Computed values

formula & case & functional & remark & calculated band gap (counting any defect levels) [eV] \\
\hline
layered hexagonal (held flat) Zn0.67Mg0.33O with uncompensated vacancies on 4.17% of the O sites & relaxed lattice parameters and positions (zero stress), one Zn$_{32}$Mg$_{16}$O$_{46}$ SQS, no configurational averaging & HSE06 on r2SCAN+rVV10 geometries & this method missed its lab check & 2.46 \\
antipolar Pbca phase of ZrO$_{2}$ with Ba and Mo substituted on 6.25% and 6.25% of the cation sites, respectively & relaxed lattice parameters and positions (zero stress), one Zr$_{28}$Ba$_{2}$Mo$_{2}$O$_{64}$ SQS, no configurational averaging & r2SCAN+rVV10 & not checked against measurements & 1.78 \\